Calculated properties

[r2SCAN] In5GaS6, sheet, on the lattice of In5GaSe6 (remark: doubtful): electron affinity (EA) = 4.87 eV
[rSCAN] MoSe₂, nanosheet, at the lattice parameters of MoS₂: electron affinity (EA) = 3.87 eV
[PBE] GaSbSeTe₂, nanosheet: electron affinity (EA) = 4.34 eV
[WC] GeTe, nanosheet: electron affinity (EA) = 3.49 eV
[rev-vdW-DF2] Hf₂ZrS₆, nanosheet, +2% in-plane biaxial strain: electron affinity (EA) = 5.30 eV
[HSE06] PtSe₂, nanosheet: electron affinity (EA) = 4.27 eV
[PBEsol] Sb₂SeTe₂, nanosheet: electron affinity (EA) = 4.29 eV
[rev-vdW-DF2] Sb₂Se₂Te, nanosheet (remark: doubtful): electron affinity (EA) = 3.53 eV
[HSE06] ScBiSb2Te6, sheet, +1.5% biaxial strain in its plane (remark: doubtful): electron affinity (EA) = 4.02 eV
[PBE] ordered VSe₁.₅Te₀.₅, nanosheet (remark: doubtful): electron affinity (EA) = 4.97 eV
[PBE] CrPSe₄, nanosheet, at the lattice parameters of CrPS₄: electron affinity (EA) = 4.76 eV
[RPBE] GeSb₂Se₂Te₂, nanosheet, +1.5% in-plane biaxial strain (remark: doubtful): electron affinity (EA) = 5.31 eV